With r2SCAN+rVV10, we obtain for the (100) surface of Si2Se3S in Cm (ending in Se over S and, on the other side, ending in 2 Se over 2 Si) an average surface energy of 0.12 J m-2 and an isotropic part of the mean tensile surface stress of 0.1 N/m.
Calculations on the (101) surface of In3AlSb4 (indium aluminum antimonide) in I-42m, #121 (top layer half a plane of Sb, then In) with r2SCAN+rVV10 yield an average surface energy of 0.72 J m-2 and an isotropic part of the mean tensile surface stress of 1.1 N/m.
Calculations on the (0001) surface of Zr5In2C3 in R-3m (ending in Zr over C and, on the other side, ending in In over Zr and C) with r²SCAN yield an average surface energy of 1.75 J m-2 and an isotropic part of the mean tensile surface stress of 2.3 N/m.
With r²SCAN, we obtain for the (100) surface of Ti3Cu3O in Fd-3m (ending in Cu2O2 over 2 Cu and, on the other side, ending in 2 Cu over Ti) an average surface energy of 2.07 J m-2 and an isotropic part of the mean tensile surface stress of 1.3 N/m.
Calculations on the Zr3SiO8 (112) surface in I-42m, #121 (top layer 3 O, then O and Zr3Si and, on the other side, top layer O, then O and 2 O) with r²SCAN yield an average surface energy of 1.39 J m-2, a height of occupied surface states above the valence-band maximum (VBM) of 1.03 eV, a depth of empty surface states below the conduction band minimum of 0.29 eV and an isotropic part of the mean tensile surface stress of 2.4 N/m.
Calculations on the (010) surface of La-Co compound LaCo5 in Imma, #74 (top layer Co, then 2 Co and, on the other side, top layer LaCo, then Co) with r²SCAN yield an average surface energy of 1.56 J m-2 and an isotropic part of the mean tensile surface stress of 1.5 N/m.
With r²SCAN, we obtain for the Sc8CO3N3 (01-12) surface in R-3m, #166 (top layer Sc4O2N2, then Sc4CON and, on the other side, top layer Sc4CON, then Sc4O2N2) an average surface energy of 1.36 J m-2 and an isotropic part of the mean tensile surface stress of 2.9 N/m.
Calculations on the (110) surface of BaMg2Ti2O7 (barium magnesium titanium oxide) in Imm2, #44 (top layer half a plane of O, then Ba and, on the other side, top layer half a plane of O, then MgO) with r²SCAN yield an average surface energy of 1.05 J m-2 and an isotropic part of the mean tensile surface stress of 2.2 N/m.
With r²SCAN, we obtain for the (100) surface of Sc2FeZnC (scandium iron zinc carbide) in P4/mmm, #123 (top layer ScFeC, then ScZn and, on the other side, top layer ScZn, then ScFeC) an average surface energy of 1.52 J m-2 and an isotropic part of the mean tensile surface stress of 1.3 N/m.
Calculations on the (100) surface of Pr-Bi compound Pr4Bi3 in I-43d, #220 (top layer Bi, then 2 Pr and, on the other side, top layer 2 Pr, then 2 Bi) with r2SCAN+rVV10 yield an average surface energy of 0.97 J m-2 and an isotropic part of the mean tensile surface stress of 0.3 N/m.
With r²SCAN, we obtain for the (010) surface of Ba-Pt compound Ba8Pt5 in Amm2, #38 (top layer Pt, then Ba and, on the other side, top layer Ba, then Ba and Pt) an average surface energy of 0.40 J m-2 and an isotropic part of the mean tensile surface stress of 0.6 N/m.
With r²SCAN, we obtain for the (10-10) surface of Ir3Si2 (iridium silicide) in P-3m1, #164 (top layer IrSi, then IrSi and, on the other side, top layer Ir, then IrSi) an average surface energy of 2.48 J m-2 and an isotropic part of the mean tensile surface stress of 2.7 N/m.
With r²SCAN, we obtain for the (001) surface of InAl3N4 (indium aluminum nitride) in Cm, #8 (top layer Al, then N and N and, on the other side, top layer In, then N) an average surface energy of 2.46 J m-2 and an isotropic part of the mean tensile surface stress of 1.0 N/m.
Calculations on the (101) surface of Sr2RhO4 (strontium rhodium oxide) in I4/mmm, #139 (top layer O, then Sr and, on the other side, top layer Sr, then O) with r²SCAN yield an average surface energy of 1.33 J m-2 and an isotropic part of the mean tensile surface stress of 0.8 N/m.
With r²SCAN, we obtain for the (001) surface of Sr3CaCu4O8 in Pmmm (ending in SrO over CuO, SrO, CuO and CaO and, on the other side, ending in CuO over SrO, CuO and CaO) an average surface energy of 1.19 J m-2 and an isotropic part of the mean tensile surface stress of 2.4 N/m.
Calculations on the Sc2Ti2SbAs (103) surface in I4mm, #107 (top layer Ti, then Sb and, on the other side, top layer As, then ScTi) with r²SCAN yield an average surface energy of 1.51 J m-2 and an isotropic part of the mean tensile surface stress of 0.7 N/m.
With r²SCAN, we obtain for the (20-1) surface of Ga2Ti7O6 in C2/m (ending in O over Ti and O and, on the other side, ending in O over 2 Ti) an average surface energy of 1.21 J m-2 and an isotropic part of the mean tensile surface stress of 1.8 N/m.
With r²SCAN, we obtain for the (110) surface of Sr2ZrTiO6 in I4/m (ending in Sr2O2 over O and, on the other side, ending in O over ZrTiO2) an average surface energy of 1.22 J m-2, a height of occupied surface states above the valence-band maximum (VBM) of 0.93 eV and an isotropic part of the mean tensile surface stress of 1.4 N/m.
With r2SCAN+rVV10, we obtain for the (100) surface of Sn2S3 (tin sulfide) in P21/m, #11 (top layer S, then Sn (out of SnS) and SnS and, on the other side, top layer S (out of SnS), then Sn) an average surface energy of 0.32 J m-2 and an isotropic part of the mean tensile surface stress of 0.8 N/m.
Calculations on the (100) surface of Sr3CaFe4O12 (strontium calcium iron oxide) in Amm2, #38 (top layer SrCaO2, then O and, on the other side, top layer O, then Fe2O3) with r²SCAN yield an average surface energy of 1.14 J m-2 and an isotropic part of the mean tensile surface stress of 2.5 N/m.
With r²SCAN, we obtain for the (001) surface of Sr2NiReO6 in I4/m (ending in Sr2O2 over NiReO4 and, on the other side, ending in NiReO4 over Sr2O2) an average surface energy of 1.25 J m-2 and an isotropic part of the mean tensile surface stress of 2.1 N/m.
Calculations on the (10-12) surface of Sm-Au-Sn compound SmAuSn in P63mc, #186 (top layer Au, then Sn and, on the other side, top layer Sn, then Sm2Au) with r²SCAN yield an average surface energy of 1.05 J m-2 and an isotropic part of the mean tensile surface stress of 1.1 N/m.
With r²SCAN, we obtain for the CuGePS (10-11) surface in R3m, #160 (top layer Cu, then P and, on the other side, top layer S, then Ge) an average surface energy of 0.93 J m-2 and an isotropic part of the mean tensile surface stress of 0.4 N/m.
Calculations on the (111) surface of Zr-Ru-Al compound Zr6Ru7Al16 in Fm-3m, #225 (top layer 3 Zr, then 3 Al and, on the other side, top layer 3 Al, then Ru4Al2) with r²SCAN yield an average surface energy of 1.95 J m-2 and an isotropic part of the mean tensile surface stress of 1.7 N/m.